Simulation summary

YSc4N5 (I4/mmm)
functional: DFT (r2SCAN)
remark: doubtful
minimum optical phonon frequency ω_min at the Γ point (imaginary modes negative): 113.9 1/cm

Sn2GeSiO8 (Cmmm), -1% biaxial strain in the (010) plane
functional: DFT (PBEsol)
minimum optical phonon frequency ω_min at the Γ point (imaginary modes negative): 106.5 1/cm
relative permittivity εr (electronic contribution, averaged over directions): 4.241
isotropically averaged refractive index n(λ → ∞): 2.059

sinoite (N2OSi2), +2.4% uniaxial deformation along [010], cell otherwise fixed
functional: DFT (PBE)
minimum optical phonon frequency ω_min at the Γ point (imaginary modes negative): 169.8 1/cm
relative permittivity εr (electronic contribution, averaged over directions): 3.364
isotropically averaged refractive index n(λ → ∞): 1.834
expt.: unstrained N2OSi2 (sinoite, Cmc21): refractive index = 1.74 (at 589 nm, least principal value)

GaInN2 (P-4m2), uniaxial strain ∥ [001]: +4.5%
functional: DFT (LDA)
minimum optical phonon frequency ω_min at the Γ point (imaginary modes negative): 143.4 1/cm

Al4Se3S (P3m1)
functional: PBE+D3(BJ)
minimum optical phonon frequency ω_min at the Γ point (imaginary modes negative): 23.02 1/cm

AlNi2W (Fm-3m)
functional: DFT (PBE)
minimum optical phonon frequency ω_min at the Γ point (imaginary modes negative): 145.6 1/cm

C5Nb3Ta2 (P-6m2)
functional: PET-OMat-S (machine-learned potential)
minimum optical phonon frequency ω_min at the Γ point (imaginary modes negative): 49.98 1/cm

Cu2InGaO4 (P-3m1), -2.4% biaxial strain in the (0001) plane
functional: MACE-MPA-0 (machine-learned potential)
minimum optical phonon frequency ω_min at the Γ point (imaginary modes negative): 41.86 1/cm